DFT results

According to r²SCAN with HSE06 band edges, the La5Si3/Si(111) contact, with Ir segregated at the interface (remark: this method failed its lab check) has an electron injection barrier of 0.42 eV and a hole injection barrier of 0.70 eV.
According to r2SCAN, the PtSi/Si(100) contact, with Ti segregated at the interface has a specific interface energy γ_i of 0.48 J m-2.
At the r²SCAN+rVV10 level, I4/m Nb4N5(001) on Fm-3m NbN(100) shows a W_sep of 3.42 J m-2, a minimum distance across the interface d_min of 2.17 Å and a work function of the film minus that of the substrate of 0.23 eV.
According to r2SCAN, PtSi on Si(001), with segregated Pd has a specific interface energy γ_i of 0.59 J m-2.
At the r2SCAN level, a crystalline W3AlN4 electrode on a-HfSiO4, interfacial oxygen 2 nm⁻² (remark: a learned potential made the glass; this method failed its lab check) shows an effective gate work function φ_m,eff of 4.945 eV.
According to r2SCAN, the W5Si3/O-terminated diamond(100) contact has a specific interface energy γ_i of -1.41 J m-2.
According to r²SCAN+rVV10, C2/c Cu6Sn5(100) on Pnma Ca2Si(001) (remark: this method failed a lab check: work of separation) has a W_sep of 1.76 J m-2.
According to r²SCAN+rVV10, a rhombohedral Bi2Se3(0001)/orthorhombic BaGeO3(001) junction has a W_sep of 0.28 J m-2, a minimum distance across the interface d_min of 2.95 Å and a potential step due to the interface dipole of 0.40 eV.
According to r²SCAN+rVV10, a cubic Ni3Si(100)/tetragonal ZrGeO4(001) junction (remark: this method failed a lab check: work of separation) has a W_sep of 1.55 J m-2.
At the r2SCAN level, TaIr3 on Si(001) shows a specific interface energy γ_i of 0.03 J m-2.
At the r²SCAN with HSE06 band edges level, the CaSi/ZnSe(001) contact (remark: this method failed a lab check: a barrier's change between two contacts on one III–V crystal; this method failed a lab check: a barrier's change between two nitrides or other such compounds on Si or Ge) shows an electron injection barrier of 0.36 eV and a hole injection barrier of 1.93 eV.
According to r²SCAN with HSE06's opening, an a-SiO2/largely crystalline HfO2 stack with a dipole layer of 50% Ge/50% Tl oxide (remark: a learned potential made the glass) has a computed bandgap (slab calculation) of 4.162 eV.
At the r2SCAN level, O as an interstitial at the interface of NiSi2(001) on Si(001) (1.69×10¹⁴ per cm²) (remark: a lone dopant may differ; an idealized interface; this method failed its lab check) shows an interface segregation energy E_seg with respect to bulk Si of -0.23 eV, an energy to transfer the dopant from the NiSi2 interior to the interface of -1.67 eV, a solute partitioning energy from silicon into NiSi2 of 1.44 eV and an electron barrier change due to interface doping, Φ_Bn(doped) − Φ_Bn(clean) of 0.03 eV.
According to r²SCAN+rVV10 with HSE06 band edges, hexagonal CdS(10-10) on top of hexagonal InGaO3(10-10) has a valence band offset of the film with respect to the substrate of 1.05 eV and a conduction band offset of the film with respect to the substrate of -0.06 eV.
At the r²SCAN with HSE06 band edges level, the Sc2Pt/InGaP2(110) contact (remark: this method failed its lab check) shows an electron injection barrier of 0.76 eV and a hole injection barrier of 0.98 eV.
According to r²SCAN+rVV10 with HSE06 band edges, cubic CdO(100) on top of cubic SiC2N4(100) has a valence band offset of the film with respect to the substrate of -0.19 eV and a conduction band offset of the film with respect to the substrate of -4.88 eV.
At the r2SCAN level, a crystalline W3Os electrode on a-HfO2, interfacial oxygen 4.5 nm⁻² (remark: a learned potential made the glass) shows a metal work function after separation from the dielectric of 5.699 eV and an ideal work of separation with unrelaxed surfaces of 3.573 J m-2.
At the HSE06 level, Se in place of Ge at the interface of GaAs on Ge(110) (1.46×10¹⁴ per cm²) shows an interface segregation energy E_seg with respect to bulk Ge of -0.43 eV and a change in ΔE_v and ΔE_c (GaAs − Ge) of 0.41 eV.
At the HSE06 + SOC level, the AlGaP (Al fraction 0.0625)/AlP heterojunction, pseudomorphic on GaP(001) shows a conduction band offset of the second layer with respect to the first layer of -0.582 eV, a valence band offset of the first layer with respect to the second layer of 0.561 eV, a computed E_g(first layer) of 2.225 eV and a computed E_g(second layer) of 2.204 eV.
According to r2SCAN, Er3Si5 on InAs(110) has a specific interface energy γ_i of -0.23 J m-2.
According to r²SCAN+rVV10, an orthorhombic V3B4(001)/tetragonal Si3Ge(112) [diamond structure (110)] junction has a minimum distance across the interface d_min of 2.14 Å and a potential step due to the interface dipole of -1.19 eV.
According to HSE06 + SOC, the GaAsP (P fraction 0.125)/AlAs heterojunction, pseudomorphic on GaAs(001) has a conduction band offset of the second layer with respect to the first layer of 0.017 eV, a valence band offset of the first layer with respect to the second layer of 0.554 eV, a computed E_g(first layer) of 1.401 eV and a computed E_g(second layer) of 1.971 eV.
At the r²SCAN with HSE06 band edges level, the CuAl/GaN(10-10) contact (remark: this method failed its lab check) shows an electron injection barrier of 0.80 eV and a hole injection barrier of 2.35 eV.
According to r²SCAN with HSE06 band edges, the Er3Si5/Si(111) contact, with Ge segregated at the interface (remark: this method failed its lab check; 4f levels left out) has an electron injection barrier of 0.16 eV and a hole injection barrier of 0.96 eV.